## gas-phase negative ion formation via e⁻ + SiCl₂Br₂ → SiClBr₂⁻ + Cl
r2SCAN-D4//ωB97X-D3(BJ) results
remark: not checked against measurements
thermochemical threshold at 0 K: 1.57 eV

## gaseous [Sr(NH2)2]2
PBE0-D3(BJ) results
μ: 9.40 D
HOMO level: -4.33 eV
theoretical frontier orbital energy gap: 3.01 eV
vibrational zero-point energy: 249.5 kJ/mol
S° at T = 298 K: 480 J/(mol K)
harmonic frequency of the strongest IR band: 532 cm^-1

## isolated neutral Fe–As atom pair, lowest-lying state found, unrestricted orbitals
scalar-relativistic LDA results
remark: unlike r2SCAN's
N_α − N_β at R = 1 Å: 1
N_α − N_β at R = 1.8 Å: 1
N_α − N_β at R = 2 Å: 3

## gas-phase reaction BH2(iBu) → BH + isobutane
ωB97M-V//PBE0-D3(BJ) results
remark: not checked against measurements
enthalpy of reaction at 298 K: 355.3 kJ/mol
ΔG (298 K, 1 bar): 319 kJ/mol
ΔG (500 K, 1 bar): 293 kJ/mol
ΔG (700 K, 1 bar): 269 kJ/mol

## amorphous HfO₂/amorphous In₃GaZn₂O₈ heterostructure, Zn atom (bonded to 3 O at 1.90 to 1.98 Å and 1 F at 1.99 Å; bonded to the added F; 1.4 Å into the amorphous In3GaZn2O8 from the interface) at an O vacancy with added F (charge +1; 0.6 Å into the amorphous In3GaZn2O8 from the interface) in a stack
PBEsol ΔSCF on HSE06 geometries results
remark: atoms' shifts narrowly missed their lab check; one small model of the interface; includes a wider rearrangement of the stack
Zn 2p XPS peak shift toward higher binding energy from the average position inside the amorphous In₃GaZn₂O₈ before the defect is introduced: 0.43 eV
initial-state Zn 2p CLS vs. the mean line of the defect-free a-In₃GaZn₂O₈ interior: 0.38 eV
final-state contribution to the Zn 2p core-level shift relative to the mean line inside defect-free amorphous In₃GaZn₂O₈: 0.05 eV

## diamond cubic Si (Fd-3m, cubic), Ga_Si–Feᵢ pair, charge 0, spin 3/2, about C3v symmetry, nucleus: Si with 3 Si at 2.35 to 2.39 Å, 1 Ga at 2.44 Å and 1 Fe at 2.69 Å, 2.69 Å from the atom with the most spin, mean of 3 alike
PBEsol on HSE06 geometries results
remark: the isotropic part lacks core polarization
isotropic hyperfine interaction with the ²⁹Si nucleus: -9.44 MHz
silicon-29 dipolar hyperfine coupling constant (A∥ − A_iso)/2: -1.77 MHz

## O interstitial close to the Si(001)/Si₄O₅N₂ interface, 0.8 Å into the Si from interface 2, bonded to 2 Si at charge 0
HISS results
remark: one site in one model; shallow levels aren't counted
stable charge state throughout the Si band gap: 0.00 e

## Ce-doped polar orthorhombic HfO₂ (Pca2₁) with Ce on 37.5% of cation sites, unstressed, disorder represented by a single Hf₂₀Ce₁₂O₆₄ quasirandom cell
r2SCAN+rVV10 results
remark: the polar phase is strongly distorted
average effective coordination number of Ce: 6.9
average length of bonds to Ce: 2.287 Å
average effective coordination number of Hf: 6.6
average length of bonds to Hf: 2.144 Å
average effective coordination number of O: 3.3
average length of bonds to O: 2.185 Å

## BN (F-43m), F on N's site, charge +2, no free-carrier scattering
HSE06 (partly with r2SCAN force constants) + T-matrix and Boltzmann transport results
remark: the same calculation in r2SCAN missed its lab check on dopants that give free carriers; the defect's scattering is probably a little low
defect concentration for a 10% reduction in lattice thermal conductivity at 300 K: 7e+18 per cm³
defect concentration for a 50% reduction in lattice thermal conductivity at 300 K: 1e+20 per cm³

## (111) face of TiN with a full O adlayer, one-third H-capped, occupying the positions of the missing next N layer, Al atom (bonded to 3 C, and to O of the surface) of intact adsorbed AlEt3, adsorption density 1.08 nm⁻²
r2SCAN ΔSCF on r2SCAN+rVV10 geometries results
remark: not checked against measurements; an idealized termination
core-level Al 2p3/2 binding-energy shift (relative to Al bonded to 3 C in gaseous AlEt3, after adding the adsorbate-free surface's work function): -2.81 eV
initial-state part of the Al 2p3/2 shift (relative to Al bonded to 3 C in gaseous AlEt3, after adding the adsorbate-free surface's work function): -1.14 eV
final-state (screening) part of the Al 2p3/2 shift (relative to Al bonded to 3 C in gaseous AlEt3, after adding the adsorbate-free surface's work function): -1.67 eV

## amorphous Al2O3 with 7.2 OH per nm², bis(tert-butylimido)bis(dimethylamido)molybdenum adsorbed on a full inhibitor layer of ethanol (bound by EtOH + OH* → C2H5O* + H2O; 5.4 per nm²), 1.11 nm² cell, gas at 10 Pa
transition-state theory on ωB97M-V//r2SCAN+rVV10 results
remark: not checked against measurements; crowded by its periodic images; one patch of a glass that a learned potential made; the slab has a lower form; with estimated vibrations
base-10 logarithm of the equilibrium fractional coverage of the intact adsorbate at 250 °C, without reactions: -7.4

## one Ca atom on free-standing graphene with a divacancy rebuilt as three pentagons and three heptagons, where it lands, in a periodic sheet of 70 atoms
r2SCAN+rVV10 results
work function of the atom-bearing side: 2.90 eV